Computed values

| Formula | Space group | System | Theory | Remark | Result |
|---|---|---|---|---|---|
| ordered ZnSiAs1.5Sb0.5 | No. 5 | Bi_{Sb} defect, 1 in 4 | MS0 | doubtful: it includes the strain energy of another functional's geometry | substitution energy 0.58 eV |
| tantalum digermanide | No. 153 | Pb_{Ge} defect, 1 in 18 | DFT-PBEsol | - | substitution energy 2.00 eV |
| Cu5Sc4Zr | No. 123 | - | DFT-HSE06 | doubtful: it includes the strain energy of another functional's geometry | formation energy -0.23 eV/atom |
| AuScY2 | No. 44 | - | PET-OMAD-S (machine-learned potential) | - | volume 24.6 Å³/atom |
| Pt3W | No. 59 | - | DFT-PBEsol | - | density of states within about 0.2 eV of the Fermi level 0.619 states/eV per atom |
| NbNiRh | No. 38 | (100) surface, 13.5 Å film | DFT-PBEsol | - | surface energy 2.63 J/m2 |
| CuMoO8WY | No. 1 | - | DFT-HSE06 | - | onset of strong absorption (10 per μm) 2.333 eV; reflectance at 589 nm 23.35 %; refractive index at 589 nm 2.869; extinction coefficient at 589 nm 0.061; refractive index at 193 nm 2.473; extinction coefficient at 193 nm 1.346 |
| V2Co3 | P21/m | - | DFT-PBEsol | - | calculated band gap 0.00 eV |